Computed values

compound; space group; case; method; remark; substitution energy [eV]
CsCo2Se2; I4/mmm; Br substituting for Se, 1 in 10; r²SCAN; doubtful; 0.04
YAu₂Si₂ (yttrium gold silicide); I4/mmm; In on the Si site, 1 in 10; TM; doubtful: it includes the strain energy of another functional's geometry; 0.79
Zr₃O (zirconium oxide); P6₃22; F on the O site, 1 in 6; SevenNet-0 (machine-learned potential); -; 1.54
YScCu₂Ga₂ intermetallic; P3̄m1; Ta on the Sc site, 1 in 6; r²SCAN; -; 1.48
TlSnCl₃ (thallium tin trichloride); R3c; Se on the Cl site, 1 in 18; HSE; doubtful: it includes the strain energy of another functional's geometry; 2.22
UOS (uranium oxysulfide); P4/nmm; Br on the S site, 1 in 8; PET-OMat-S (machine-learned potential); -; 0.56
AlB₂ (aluminum diboride); P6/mmm; Hf on the Al site, 1 in 18; HSE; doubtful; -1.80
RhNbSe₂Te₂; Pm; S on the Se site (next to 2 Nb and 1 Rh), 1 in 8; PET-OMat-S (machine-learned potential); doubtful: it includes the strain energy of another functional's geometry; -0.19
Nb2CSb; R-3m; Sn substituting for Sb, 1 in 13; r²SCAN; doubtful; 0.12
WMo3Se6Te2; Cm; Br substituting for Se (site 6 of 6), 1 in 12; optB88-vdW; doubtful: it includes the strain energy of another functional's geometry; 0.89
Pd₂Ge (palladium germanide); P31m; Al on the Ge site (site 2 of 2), 1 in 9; HSE; doubtful: it includes the strain energy of another functional's geometry; -0.81
Sn₂Sb₂Se₅; P3̄m1; Ge on the Sb site, 1 in 8; SevenNet-l3i5 (machine-learned potential); doubtful: it includes the strain energy of another functional's geometry; 0.08
HfTeH2; R3m; As substituting for Te, 1 in 16; rev-vdW-DF2; doubtful: it includes the strain energy of another functional's geometry; 0.79
La₄Zr₃O₁₂ (lanthanum zirconium oxide); R3̄; Cl on the O site (4-fold site), 1 in 24; GGA-PBEsol; -; 3.62
NbAs₂ (niobium diarsenide); C2/m; Mn on the Nb site, 1 in 16; HSE; doubtful: it includes the strain energy of another functional's geometry; 2.53
Ca2Pt3PdZn4; C222; Ag substituting for Zn (site 2 of 3), 1 in 12; N12; doubtful: it includes the strain energy of another functional's geometry; 0.82
Sr₂RuCo₃Ge₄ (strontium ruthenium cobalt germanide); C222; Al on the Ge site (next to 4 Co), 1 in 12; SOGGA11; doubtful: it includes the strain energy of another functional's geometry; 0.64
Rh2Al5; P63/mmc; Ga substituting for Al (next to 6 Al and 6 Rh), 1 in 20; r²SCAN; -; 0.64
Fe₃Ni₄Al intermetallic; C2/m; Ga on the Al site, 1 in 4; r²SCAN; -; 0.43
Ag6Zn6Sn; C2/m; Cd substituting for Ag (site 3 of 3), 1 in 12; MACE-MPA-0 (machine-learned potential); -; 0.07
ZnTiSiO₅; Cc; Bi on the Si site, 1 in 4; vdW-DF-cx; doubtful: it includes the strain energy of another functional's geometry; 7.13
Ca₅Pb₃ intermetallic; P6₃/mcm; Ga on the Pb site, 1 in 12; HSE; -; 0.53
bcc tantalum; -; substitutional Sc, 1 in 32; r²SCAN; -; 0.91
Y2Co4GaGe3; P-4m2; Si substituting for Ga, 1 in 4; PET-OMAD-S (machine-learned potential); -; -0.77
Sc₃Co₂Si₃ (scandium cobalt silicide); Cmcm; Zn on the Si site (next to 3 Co, 5 Sc and 1 Si), 1 in 18; r²SCAN+SOC; doubtful: it includes the strain energy of another functional's geometry; 1.50
purple plague (AuAl2); Fm-3m; Mn substituting for Al, 1 in 16; PET-OMat-S (machine-learned potential); -; 1.04
WMoS₂Te₂; R3m; N on the S site (next to 3 Mo), 1 in 8; PET-OMat-S (machine-learned potential); doubtful: it includes the strain energy of another functional's geometry; 1.74
ordered InTe₀.₅Se₀.₅; P6̄m2; Zn on the In site (next to 1 In and 3 Te), 1 in 16; PET-OMat-S (machine-learned potential); doubtful: it includes the strain energy of another functional's geometry; 0.41
Co₂Ge (dicobalt germanide); P4/nmm; Al on the Ge site, 1 in 8; PET-OMat-S (machine-learned potential); -; -0.08
LiSr₂SiO₄F; P2₁/m; Zn on the Li site, 1 in 4; GGA-PBEsol; -; 4.30
Rh₃Ge₂ (rhodium germanide); P3̄m1; Sn on the Ge site, 1 in 12; r²SCAN; -; 0.69
orthorhombic PtSi; Pnma; W substituting for Pt, 1 in 16; r²SCAN+SOC; doubtful: it includes the strain energy of another functional's geometry; 1.34